Calculated properties

β-Ga$_{2}$O$_{3}$ (C2/m) with 4.17% Ge occupancy of the Ga sublattice (N_Ge = 1.6×10²¹ cm⁻³), periodic array of neutral dopants, site beside 4 O, at the undoped r2SCAN lattice, site symmetry m, no spin-orbit coupling; r2SCAN (remark: the same calculation in HSE06 missed its lab check; another form is close in energy, and other methods may prefer it); Fermi level with the valence band maximum set to zero 4.183 eV; absorption-edge blueshift 1.231 eV; m*$_{opt}$ (electrons) 0.487 m₀; bare plasma energy 2.12 eV
amorphous SiO$_{2}$ with 4.1 OH/nm², tetrakis(ethylmethylamido)hafnium adsorbed on a full inhibitor layer of bis(dimethylamino)dimethylsilane (bound by SiMe2(NMe2)2 + H* → SiC4H12N* + C2H7N; 2.1 per nm²), less one molecule per cell,, 1.45 nm² cell; HSE06-D3(BJ)//r²SCAN+rVV10 (remark: not checked against measurements; one patch of a glass that a learned potential made; the reference layer relaxed to a lower form; the slab has a lower form); adsorption energy of the intact molecule, negative when bound -1.01 eV